Q: What does DFT (PBEsol) give for a (110) film of Yb2Si2O7 (about 11 Å thick)?
A: The WF is 6.2 eV.